Computed values

Mg at the Σ13 (431)[-111] symmetric tilt grain boundary in fcc Cu (1.02 solute atoms per nm²) was studied in DFT-PBEsol (remark: the same calculation in r2SCAN missed its lab check), where its strongest-binding-site segregation energy, relative to the most stable site in bulk Cu (negative if bound) equals -0.79 eV.